Calculated properties

Q: What does RPBE + transition-state theory with r²SCAN vibrations give for the Al-site vacancy at the Al/Rh-terminated surface of the CsCl-type RhAl(110) slab (non-reconstructed surface) (remark: the same calculation in r2SCAN missed its lab check on pure metals' adatoms; a lower path may exist)?
A: The log10 of the in-plane defect diffusivity perpendicular to [001] in cm²/s at 300 °C is -19.5, the log10 surface mass diffusivity δD [cm³/s], stoichiometric crystal, across [001], 100 °C is -57.9, the log10 surface mass diffusivity δD [cm³/s], stoichiometric crystal, across [001], 300 °C is -40.8 and the log10 surface mass diffusivity δD [cm³/s], stoichiometric crystal, across [001], 400 °C is -36.1.